First-principles data

Ca2MgPd3 (space group R-3m) (spin-orbit: if heavy) was studied in r²SCAN, where its electrical resistivity of a square nanowire 8 nm wide at 300 K (r2SCAN, with any SOC correction) equals 21.2 micro-ohm cm.
Co1 O6 Sc3 (space group R3̄, rhombohedral) was studied in r²SCAN, harmonic, where its lowest zone-centre optical mode frequency calculated with r2SCAN (negative if imaginary) equals 177 1/cm, its maximum Γ-point phonon frequency ω_max (r²SCAN, no non-analytic term correction) equals 684 1/cm, its r2SCAN frequency of the softest cell-doubling mode (imaginary shown as negative) equals 107 1/cm, its largest imaginary phonon frequency (r2SCAN, given as negative, 0 if none) equals 0 1/cm, its highest frequency in the r²SCAN phonon dispersion equals 722 1/cm and its r2SCAN phonon frequency averaged over all modes equals 396 1/cm.